Calculated properties

When trigonal Sr₃ScSn₂O₉ (space group #164) is calculated with r²SCAN, the shortest Sn–O distance is 2.02 Å, the shortest Sc–O distance is 2.06 Å and the shortest Sr–O distance is 2.85 Å.
When tetragonal Fr₅AgO₂Te (space group #123) is calculated with r²SCAN+rVV10, the shortest Ag–O distance is 2.01 Å, the shortest Fr–O distance is 2.96 Å and the shortest Fr–Te distance is 4.03 Å.
We ran r²SCAN on orthorhombic Hf₆MnCo₅ (space group #65) and found that its shortest Hf–Co distance is 2.72 Å and its shortest Hf–Mn distance is 2.72 Å.
We ran r²SCAN on rhombohedral K₂PdU₃O₁₂ (space group #166) and found that its shortest Pd–O distance is 1.97 Å, its shortest U–O distance is 1.99 Å and its shortest K–O distance is 3.13 Å.
When orthorhombic SrPt (space group #62) is calculated with r²SCAN, the NN Pt–Pt separation is 2.75 Å and the shortest Sr–Pt distance is 3.17 Å.
We ran r²SCAN on orthorhombic Ag₁₄AuTe (space group #38) and found that its NN Ag–Ag separation is 2.86 Å, its shortest Ag–Au distance is 2.93 Å and its shortest Ag–Te distance is 2.93 Å.
When CaAg6Sn6 (space group Immm) is calculated with r²SCAN, the shortest Ag–Sn distance is 2.93 Å, the NN Sn–Sn separation is 2.94 Å and the shortest Ca–Sn distance is 3.33 Å.
We ran r²SCAN on tetragonal SrIr₂Sb₂ (space group #129) and found that its shortest Ir–Sb distance is 2.62 Å and its shortest Sr–Sb distance is 3.47 Å.
We ran r²SCAN on Sc4SiAsTe2 (space group P2/m) and found that its shortest Sc–Si distance is 2.68 Å, its shortest Sc–As distance is 2.73 Å and its shortest Sc–Te distance is 2.96 Å.
We ran r²SCAN on orthorhombic Mg₂Pd₅Te (space group #55) and found that its shortest Mg–Pd distance is 2.67 Å and its shortest Pd–Te distance is 2.71 Å.
We ran r²SCAN on monoclinic Cu₈AuAl₂ (space group #12) and found that its shortest Cu–Al distance is 2.51 Å, its NN Cu–Cu separation is 2.51 Å and its shortest Cu–Au distance is 2.62 Å.
When orthorhombic Sr₃Ca₄Ag₄ (space group #71) is calculated with r²SCAN, the shortest Ca–Ag distance is 3.12 Å and the shortest Sr–Ag distance is 3.36 Å.
We ran r²SCAN on tetragonal ScTi₂Pd₉ (space group #123) and found that its shortest Ti–Pd distance is 2.71 Å, its NN Pd–Pd separation is 2.74 Å and its shortest Sc–Pd distance is 2.77 Å.
When monoclinic MnPd₃Ag (space group #11) is calculated with r²SCAN, the shortest Mn–Pd distance is 2.71 Å, the NN Pd–Pd separation is 2.77 Å and the shortest Pd–Ag distance is 2.78 Å.
When orthorhombic YZn₂In (space group #51) is calculated with r²SCAN, the NN Zn–Zn separation is 2.58 Å, the shortest Zn–In distance is 2.84 Å and the shortest Y–Zn distance is 2.97 Å.
We ran r²SCAN on Ta14WFe (space group Cmmm) and found that its shortest Ta–Fe distance is 2.73 Å, its shortest Ta–W distance is 2.74 Å and its NN Ta–Ta separation is 2.82 Å.
When Li2Ni3GaO8 (space group C2/m) is calculated with r²SCAN+U, the shortest Ni–O distance is 1.87 Å, the shortest Li–O distance is 1.89 Å and the shortest Ga–O distance is 1.96 Å.
When tetragonal Fr₂EuH₄ (space group #139) is calculated with r²SCAN+rVV10, the shortest Eu–H distance is 2.37 Å and the shortest Fr–H distance is 3.14 Å.
When monoclinic Na₃TlCl₆ (space group #5) is calculated with r²SCAN+rVV10, the shortest Tl–Cl distance is 2.59 Å and the shortest Na–Cl distance is 2.74 Å.
When triclinic Ba₄ZrN₄ (space group #2) is calculated with r²SCAN, the shortest Zr–N distance is 2.08 Å and the shortest Ba–N distance is 2.64 Å.
We ran r²SCAN on YbAl3AmO7 (space group Cmm2) and found that its shortest Al–O distance is 1.73 Å, its shortest Yb–O distance is 2.36 Å and its shortest Am–O distance is 2.47 Å.
When Hf5AlSn2 (space group I4/mcm) is calculated with r²SCAN, the NN Al–Al separation is 2.76 Å, the NN Hf–Hf separation is 2.76 Å, the shortest Hf–Al distance is 2.88 Å and the shortest Hf–Sn distance is 2.92 Å.
We ran r²SCAN on rhombohedral LaNiIr₂ (space group #166) and found that its shortest Ni–Ir distance is 2.51 Å, its shortest La–Ir distance is 3.08 Å and its shortest La–Ni distance is 3.09 Å.
We ran r²SCAN on tetragonal CuMnS₂ (space group #122) and found that its shortest Cu–S distance is 2.27 Å and its shortest Mn–S distance is 2.34 Å.
We ran r²SCAN on rhombohedral NaRu(PO₄)₂ (space group #148) and found that its shortest P–O distance is 1.48 Å, its shortest Ru–O distance is 1.93 Å and its shortest Na–O distance is 2.83 Å.
We ran r²SCAN on trigonal Cs₃KTl₂F₉ (space group #164) and found that its shortest Tl–F distance is 2.21 Å, its shortest K–F distance is 2.53 Å and its shortest Cs–F distance is 3.27 Å.
We ran r²SCAN+U+rVV10 on rhombohedral LiMn₃Br₈ (space group #166) and found that its shortest Mn–Br distance is 2.63 Å and its shortest Li–Br distance is 2.68 Å.
We ran r²SCAN on tetragonal Mg₄PdGa₃ (space group #123) and found that its shortest Mg–Ga distance is 2.80 Å and its shortest Mg–Pd distance is 2.80 Å.
When orthorhombic La₂Ni₈As (space group #38) is calculated with r²SCAN, the shortest Ni–As distance is 2.32 Å, the NN Ni–Ni separation is 2.43 Å and the shortest La–Ni distance is 2.81 Å.
When monoclinic FePd₈Al₂ (space group #12) is calculated with r²SCAN, the shortest Pd–Al distance is 2.49 Å and the shortest Fe–Pd distance is 2.54 Å.
We ran r²SCAN on monoclinic Cu₂TiSe₃ (space group #12) and found that its shortest Cu–Se distance is 2.38 Å and its shortest Ti–Se distance is 2.44 Å.
We ran r²SCAN+U on monoclinic K₂SrPuBr₆ (space group #14) and found that its shortest Pu–Br distance is 3.02 Å, its shortest Sr–Br distance is 3.03 Å and its shortest K–Br distance is 3.30 Å.